When La₃IrO₆ (R3̄c) is calculated with HSE, the magnetization M is 0.0 μB per atom.
When GaNb₅O₁₂ (P1̄) is calculated with r²SCAN, the magnetization M is 0.0 μB per atom.
We ran PBE0 on Ca₁₆PbSi₇O₃₂ (Pm) and found that its magnetization M is 0.0 μB per atom.
We ran r²SCAN+U on W(AsO₃)(AsO₄) (P3) and found that its magnetization M is 0.0 μB per atom.
When ordered Sn₀.₁Si₀.₉ (P2₁) is calculated with r²SCAN, the magnetization M is 0.0 μB per atom.
When LuMg2AuO4 (P-3m1) is calculated with HSEsol, the magnetization M is 0.0 μB per atom.
When VIr3 (Pm-3m) is calculated with r²SCAN, the magnetization M is 0.0 μB per atom.
We ran r²SCAN+rVV10 on NiAs-type PdSb and found that its magnetization M is 0.0 μB per atom.
We ran r²SCAN+rVV10 on Li3IrPd4Cd4In4 (Fm-3m) and found that its magnetization M is 0.0 μB per atom.
When BiAsO4 (I41/amd) is calculated with r²SCAN+rVV10, the magnetization M is 0.0 μB per atom.
We ran r²SCAN on Y₂Ni₇Pt₄₈Zn₇ (Fm3̄m) (remark: the magnetic order is undecided) and found that its magnetization M is 0.2 μB per atom.
When HgCdBe₂Te₄ (I4̄) is calculated with r²SCAN, the magnetization M is 0.0 μB per atom.
When Sc₃As₂S (Immm) is calculated with r²SCAN, the magnetization M is 0.0 μB per atom.
When Na₃As (P6₃/mmc) is calculated with r²SCAN+rVV10, the magnetization M is 0.0 μB per atom.
When ErCuW2O8 (P2/c) is calculated with r²SCAN (remark: 4f moments left out), the magnetization M is 0.0 μB per atom.
When MgAl₂O₄ (P2₁/m) is calculated with r²SCAN, the magnetization M is 0.0 μB per atom.
When K₈Na₂In₂OS₇ (P1) is calculated with r²SCAN+rVV10, the magnetization M is 0.0 μB per atom.
We ran r²SCAN on LaTa₂VO₉ (Pna2₁) and found that its magnetization M is 0.0 μB per atom.
When argyrodite Ag₈GeS₆ is calculated with HSE, the magnetization M is 0.0 μB per atom.
We ran r²SCAN on Ru₈Al₃Ge₄Si₃ (P4mm) and found that its magnetization M is 0.0 μB per atom.
When CsSrHf6N9 (C2) is calculated with r²SCAN, the magnetization M is 0.0 μB per atom.
We ran r²SCAN on Ni₇Pd (Fm3̄m) and found that its magnetization M is 0.7 μB per atom.
We ran r²SCAN+U on LiMoO₂ (Pmmn) and found that its magnetization M is 0.0 μB per atom.
We ran r²SCAN+rVV10 on LaNb7S16 (Pmma) (remark: the magnetic order is undecided) and found that its magnetization M is 0.0 μB per atom.
When MgHfPt2Sb2 (P-4m2) is calculated with r²SCAN+rVV10, the magnetization M is 0.0 μB per atom.
When Ba6Sr21O26 (I4mm) is calculated with r²SCAN, the magnetization M is 0.0 μB per atom.
When Li₄Ta₇PoO₂₂ (R3̄) is calculated with r²SCANh, the magnetization M is 0.0 μB per atom.
We ran r²SCAN on Sm3Ru4Ge13 (Pm-3n) (remark: 4f moments left out) and found that its magnetization M is 0.0 μB per atom.
When RbMnZnAs2 (I-4m2) is calculated with r²SCAN, the magnetization M is 0.8 μB per atom.
When Ge₅As₄ (P2₁/m) is calculated with r²SCAN, the magnetization M is 0.0 μB per atom.
When Cs4MgCl6 (R-3c) is calculated with r²SCAN+rVV10, the magnetization M is 0.0 μB per atom.
We ran r²SCAN on Ba₄CuScHf₂O₉Se (P4/nmm) and found that its magnetization M is 0.0 μB per atom.